| Formula | Symmetry | Functional | Result |
|---|---|---|---|
| Ti2NiSb2 | P6_3/mmc | DFT-r2SCAN | calculated SOC-corrected band gap 0.00 eV |
| Tb5NiPb3 | P6_3/mcm | DFT-r2SCAN | interband part of Im ε(ω) at a photon energy of 3 eV 11; interband part of Im ε(ω) at a photon energy of 5 eV 10 |
| Cu3As | I-43d | DFT-r2SCAN | average Bader volume of Cu 12.2 Å3; average Bader volume of As 18.1 Å3 |
| Na3LaBi2S6 | C2/m | DFT-r2SCAN | effective electron mass in the a direction 0.56 m_0; electron effective mass along b 0.56 m_0; effective mass of electrons along the ab-plane normal 24 m_0 |